* Ga(iPr)3 adsorbed on bare Cu(111), coverage 0.67 × 10¹⁴ cm⁻², molecular state: r2SCAN+rVV10 (remark: at best metastable, as a reacted form is lower in r2SCAN+rVV10) shortest Ga_ads–Cu_surf bond distance 2.69 Å, largest change in Ga-C bond length on adsorption 0.087 Å, largest change in C-H bond length on adsorption 0.030 Å, largest change in d(C–C) from the free to the adsorbed molecule -0.016 Å